First-principles data

Crystal  System  Functional  Remark  E<sub>B</sub>, positive when bound, relative to interstitial F 6.3 Å deep in amorphous InGaZnO<sub>4</sub>, E<sub>F</sub> = E<sub>VBM</sub> of amorphous InGaZnO<sub>4</sub> [eV]  E<sub>bind</sub> (> 0 if bound) relative to interstitial F 6.3 Å into amorphous InGaZnO<sub>4</sub>, E<sub>F</sub> at mid-gap (a-InGaZnO<sub>4</sub>) [eV]  Binding energy of F relative to interstitial F at 6.3 Å into the amorphous InGaZnO<sub>4</sub>, positive for bound, E<sub>F</sub> at the a-InGaZnO<sub>4</sub> CBM [eV]
aluminum on the gallium site with added fluorine near the interface of a-Al<sub>2</sub>O<sub>3</sub> on a-InGaZnO<sub>4</sub>  d<sub>int</sub> = 0.4 Å (in a-InGaZnO<sub>4</sub>, from interface #1)  HSE06  one site in one model; includes a wider rearrangement of the stack; not checked against measurements  2.49  1.18  0.09